Simulation summary

- ordered Mg<sub>0.4</sub>Zn<sub>0.6</sub>Se [R3m]: AM05 lowest Γ-point phonon frequency excluding acoustic modes (imaginary reported as negative) 27.26 cm⁻¹
- HfFe<sub>2</sub>BaO<sub>6</sub> [P4/mmm]: CHGNet 0.3.0 (machine-learned potential) lowest Γ-point phonon frequency excluding acoustic modes (imaginary reported as negative) -266.4 cm⁻¹
- SnSi<sub>5</sub>C<sub>6</sub> [Cm]: SevenNet-l3i5 (machine-learned potential) lowest Γ-point phonon frequency excluding acoustic modes (imaginary reported as negative) 173.4 cm⁻¹
- NbScN<sub>2</sub>O [Cmmm], -1% axial strain in the [010] direction: GGA-PBE lowest Γ-point phonon frequency excluding acoustic modes (imaginary reported as negative) 66.09 cm⁻¹, mean clamped-ion dielectric constant 6.601, isotropically averaged refractive index n(λ → ∞) 2.569
- MoNbS<sub>4</sub> [P-6m2]: r²SCAN+rVV10 lowest Γ-point phonon frequency excluding acoustic modes (imaginary reported as negative) 27.13 cm⁻¹
- Ti4Cr4CN7 [Amm2]: MACE-MPA-0 (machine-learned potential) lowest Γ-point phonon frequency excluding acoustic modes (imaginary reported as negative) 48.26 cm⁻¹
- OsSr<sub>2</sub>NaS<sub>6</sub> [Fm-3m]: SevenNet-l3i5 (machine-learned potential) lowest Γ-point phonon frequency excluding acoustic modes (imaginary reported as negative) -126.3 cm⁻¹
- Ru<sub>2</sub>Pd<sub>2</sub>GeSi [P-6m2]: GGA-PBEsol lowest Γ-point phonon frequency excluding acoustic modes (imaginary reported as negative) -62.34 cm⁻¹
- Mo<sub>4</sub>TaSc [F-43m]: PET-OMat-S (machine-learned potential) lowest Γ-point phonon frequency excluding acoustic modes (imaginary reported as negative) 128.0 cm⁻¹
- ordered Sn<sub>0.125</sub>Si<sub>0.875</sub> [P-43m], biaxially strained by -0.5% in the (001) plane: GGA-PBE lowest Γ-point phonon frequency excluding acoustic modes (imaginary reported as negative) 95.56 cm⁻¹
- ReMoS<sub>6</sub> [P4/m]: GGA-PBEsol lowest Γ-point phonon frequency excluding acoustic modes (imaginary reported as negative) 54.81 cm⁻¹
- Mg2TlIn [F-43m]: GGA-PBE lowest Γ-point phonon frequency excluding acoustic modes (imaginary reported as negative) 72.66 cm⁻¹
- delafossite AgAlO2 [R-3m], -3.6% uniaxial strain along [0001], other dimensions held: GGA-PBEsol lowest Γ-point phonon frequency excluding acoustic modes (imaginary reported as negative) 92.14 cm⁻¹
- TiWAs2 [Imm2], +1% biaxial strain in the (010) plane, other dimensions held: GGA-PBEsol lowest Γ-point phonon frequency excluding acoustic modes (imaginary reported as negative) 136.4 cm⁻¹
- AlN: DFT-LDA lowest Γ-point phonon frequency excluding acoustic modes (imaginary reported as negative) 238.3 cm⁻¹
- HfZrN2 [P4/mmm], -0.8% biaxial strain in the (001) plane: GGA-PBEsol lowest Γ-point phonon frequency excluding acoustic modes (imaginary reported as negative) 179.6 cm⁻¹